Ga2AlSbAs2 in P3m1, uniaxial [11-20] strain of -3% by r2SCAN meta-GGA -> energy relative to the unstrained cell 7.433 meV/atom, uniaxial stress, positive in tension -3.203 GPa
ordered SnS0.5Se1.5 in P3m1 by PBE+rVV10L (remark: doubtful: it includes the strain energy of another functional's geometry) -> formation energy -0.4 eV/atom
cubic Laves phase Au2Bi by PET-OMat-S (machine-learned potential) -> bulk modulus 104 GPa
TaNbO5 in C2/m by HSE06@PBE -> theoretical smallest direct gap 3.663 eV
In2GaAlO6 in P-6m2 by DFT (PBE) -> bulk modulus 175 GPa
KRbAl2Ge2O8 in P3 by PW91 -> theoretical band gap 3.6 eV
W2V5N7 in P-6m2 by PET-OMat-S (machine-learned potential) -> volume 9 Å³/atom
Ba3HfF10 in Pmmm, at the lattice parameters of Pb3HfF10 by BLYP (remark: doubtful) -> mean electron effective mass 8.24 m_e
LiPSe2 in Cc, +2.4% (100) biaxial strain, out-of-plane dimension fixed by DFT (PBE) -> mean electron effective mass 0.46 m_e
PdAs2 in C2/c by rVV10 -> hole mass (harmonic mean over directions) 0.182 m_e
Mg2SnSiO6 in R3 by MACE-MPA-0 (machine-learned potential) -> elastic constant C44 65.48 GPa, Poisson's ratio (Hill average) 0.269, longitudinal speed of sound in a polycrystal 7.566 km/s, transverse speed of sound in a polycrystal 4.257 km/s, elastic Debye temperature 647.0 K
ordered Mg0.4Zn0.6O in R3m, uniaxial [0001] strain of -3% by DFT (PBEsol) -> mean electron effective mass 0.21 m_e
MgHfHg6 in P-6m2 by PW91 -> density of states within about 0.2 eV of the Fermi level 0.447 states/eV per atom
Cd2STe in R3m by MACE-MPA-0 (machine-learned potential) -> shear modulus (Hill average) 13.68 GPa, Young's modulus (Hill average) 36.85 GPa, elastic constant C11 62.29 GPa, elastic constant C12 29.43 GPa, elastic constant C13 27.01 GPa, elastic constant C33 69.22 GPa
ScGe2SbTe5 in P3m1 by rev-vdW-DF2 -> hole mass (harmonic mean over directions) 0.122 m_e
VHfZrNbO8 in I-4, under an applied pressure of 6 GPa by DFT-LDA -> net magnetic moment 0.2 μB/atom